Calculated properties

compound; symmetry; system; theory; result
tetragonal V5RhCd2; P-4m2; -; r2SCAN; electronic density of states near the Fermi level (within about 0.2 eV) 1.335 states/eV per atom
RuCo2NiAl2; P3m1; -; r2SCAN; "electronic density of states near the Fermi level (within about 0.2 eV) 0.585 states/eV per atom; spin polarisation near the Fermi level -43.41 %; largest single-site spin moment (m_max) 1.242 μ_B"
tetragonal TiNbSe; P4/nmm; -; rev-vdW-DF2; electronic density of states near the Fermi level (within about 0.2 eV) 0.644 states/eV per atom
monoclinic Sn3Te4; C2/m; under 4.5 GPa pressure; PBEsol; electronic density of states near the Fermi level (within about 0.2 eV) 0.320 states/eV per atom
tetragonal Mn2PtPdNi2; P4/mmm; under 4 GPa pressure; LDA; "electronic density of states near the Fermi level (within about 0.2 eV) 1.283 states/eV per atom; spin polarisation near the Fermi level -14.46 %; largest single-site spin moment (m_max) 3.449 μ_B"
monoclinic HfNb2MoC4; C2/m; -0.75% uniaxial deformation along [001]; MS-PBEl; "electronic density of states near the Fermi level (within about 0.2 eV) 0.411 states/eV per atom; strain energy 0.825 meV/atom; stress along the uniaxial loading direction (positive for tension) -3.014 GPa"
tetragonal Hf3VCo4; P4/mmm; (001) biaxial strain, ε∥ = +2%, ε⊥ = 0; r2SCAN; "electronic density of states near the Fermi level (within about 0.2 eV) 0.409 states/eV per atom; spin polarisation near the Fermi level 66.08 %; largest single-site spin moment (m_max) 1.480 μ_B; strain energy 13.15 meV/atom; direction-averaged in-plane stress σip (positive for tension) 6.786 GPa"
Nb2Ru5Co; Pmmm; -; PBEsol; electronic density of states near the Fermi level (within about 0.2 eV) 1.091 states/eV per atom
monoclinic YHfFe2CGe2; Cm; under 2.5 GPa pressure; LDA; electronic density of states near the Fermi level (within about 0.2 eV) 0.512 states/eV per atom
AlB2-type TaB2; -; [0001], [11-20] shear strain component = +3.6%; r2SCAN+rVV10; "electronic density of states near the Fermi level (within about 0.2 eV) 0.315 states/eV per atom; average band velocity magnitude at EF 9.068 10⁵ m/s; strain energy 8.315 meV/atom; shear stress 8.024 GPa"
monoclinic Ti4B2SnPb; P2/m; -; PBEsol; "electronic density of states near the Fermi level (within about 0.2 eV) 0.357 states/eV per atom; Hill-averaged shear modulus GH 73.70 GPa; Hill-averaged Young's modulus 182.5 GPa; Poisson's ratio νH in the Hill approximation 0.238; polycrystalline longitudinal elastic wave velocity vl 5.533 km s⁻¹; polycrystalline shear wave velocity 3.244 km s⁻¹"
tetragonal CrCo7; P4/mmm; (001) in-plane biaxial strain of +3%; r2SCAN; "electronic density of states near the Fermi level (within about 0.2 eV) 0.870 states/eV per atom; spin polarisation near the Fermi level -1.15 %; largest single-site spin moment (m_max) 2.658 μ_B"
tetragonal MgSc3Pt2; P4/mmm; -; PBEsol; "electronic density of states near the Fermi level (within about 0.2 eV) 0.754 states/eV per atom; Hill-averaged shear modulus GH 43.69 GPa; Hill-averaged Young's modulus 113.0 GPa; C11 160.1 GPa; C12 92.66 GPa; C13 64.37 GPa"
trigonal Ti3Co2NiSi3; P3m1; in the unit cell of Hf3Co2NiSi3; PBEsol; electronic density of states near the Fermi level (within about 0.2 eV) 0.513 states/eV per atom
orthorhombic CaCuO2; Cmmm; +1% uniaxial deformation along [001]; r2SCAN; "electronic density of states near the Fermi level (within about 0.2 eV) 0.272 states/eV per atom; strain energy 0.695 meV/atom; stress along the uniaxial loading direction (positive for tension) 1.906 GPa"
Ta5W2; I4/mmm; -; r2SCAN; electronic density of states near the Fermi level (within about 0.2 eV) 0.914 states/eV per atom